DFT results

Cs2AgAl5Sb6 (P-4m2), temperature: 300 | Boltzmann equation in PET-MAD, on a structure that the potential relaxed and DFT didn't | lattice thermal conductivity in its best direction at 300 K by the Boltzmann equation in a learned potential 1.38 W/(m K) | lattice thermal conductivity in its worst direction at 300 K by the Boltzmann equation in a learned potential 1.27 W/(m K) | ratio of the best direction's lattice thermal conductivity to the worst's at 300 K by the Boltzmann equation in a learned potential 1.09 | mean lattice thermal conductivity with one isotope of each element at 300 K by the Boltzmann equation in a learned potential 1.31 W/(m K) | share of the lattice thermal conductivity that is tunnelling between modes at 300 K by the Boltzmann equation in a learned potential 6.29 % | share of the heat-carrying phonons' scattering that is by four-phonon collisions at 300 K by the Boltzmann equation in a learned potential 23.8 %
InSiSe₃ (R3̄) | r²SCAN | electronic permittivity by r2SCAN 7.99